At the GGA-PBEsol level, AgGa4Zn5 in R-3m shows a compression modulus of 78 GPa. According to MACE-MPA-0 (machine-learned potential), Mg4PdZn2 in R-3m has a compression modulus of 50 GPa. At the GGA-PBEsol level, NiCu2Al4 in Cmmm (on the lattice of IrCu2Al4) shows a compression modulus of 106 GPa. According to PET-MAD-S 1.6 (machine-learned potential), Sr2Zn4GeSi3 in P-4m2 has a compression modulus of 64 GPa. At the EAM (force field) level, CoFePd in Imm2 shows a compression modulus of 172 GPa. At the r²SCAN+rVV10 level, NbTe3 in Cmcm shows a compression modulus of 44 GPa. According to GGA-PBEsol, Al4As4GaP in Imm2 (keeping the InAl4PAs4 lattice) has a compression modulus of 61 GPa. At the PET-OMat-S (machine-learned potential) level, Zr2TaCu3 in P4/mmm shows a compression modulus of 134 GPa. At the SevenNet-l3i5 (machine-learned potential) level, Zr4O2SbS in P-6m2 (remark: doubtful: it relaxed to a cell whose proportions differ from the given one's by over 8%) shows a compression modulus of 166 GPa. At the PET-OMat-S (machine-learned potential) level, CdHg3STe3 in Amm2 (keeping the MgHg3STe3 lattice) shows a compression modulus of 39 GPa. According to PET-OMat-S (machine-learned potential), HgMgSeTe in P-4m2 has a compression modulus of 39 GPa. At the r²SCAN level, CdCs2F4 in I4/mmm shows a compression modulus of 39 GPa. At the rev-vdW-DF2 level, CaGeLi2 in Fm-3m shows a compression modulus of 39 GPa. At the PET-OMAD-S (machine-learned potential) level, Ga4MoTaV in I-4m2 shows a compression modulus of 158 GPa. At the PET-OMAD-S (machine-learned potential) level, Ir3Nb in P63/mmc shows a compression modulus of 321 GPa. At the GGA-PBEsol level, CuNbNi in Pma2 shows a compression modulus of 206 GPa. According to GGA-PBEsol, CaLa2O6Pb in R-3 has a compression modulus of 86 GPa. According to PET-OMAD-S (machine-learned potential), Ta5AlC2 in P-6m2 has a compression modulus of 202 GPa. According to r²SCAN, Ba2NiPtSb2 in P-6m2 has a compression modulus of 59 GPa. According to MACE-MPA-0 (machine-learned potential), Al4Co8Nb3Ta in Pm-3m has a compression modulus of 217 GPa. At the SevenNet-l3i5 (machine-learned potential) level, C15 LaFe2 in Fd-3m shows a compression modulus of 101 GPa. At the r²SCAN level, AgAl2Cu2Pt3 in Pmmm shows a compression modulus of 188 GPa. At the MACE-MPA-0 (machine-learned potential) level, CoFe4Ni3 in R3m shows a compression modulus of 158 GPa. According to DFT-LDA, CoPTi in F-43m has a compression modulus of 215 GPa.